DFT results

cesium magnesium lead chloride (Cs2MgPbCl6) (Fm-3m); PBEsol+D3(BJ) (remark: doubtful: it includes the strain energy of another functional's geometry); E_form: -2.03 eV/atom
AlB3Ga2N2Sb4 (Cm), in the Ga2AlB3N2As4 lattice; EV93; near-Fermi-level density of states (DOS, window half-width ≈ 0.4 eV): 0.314 states/eV per atom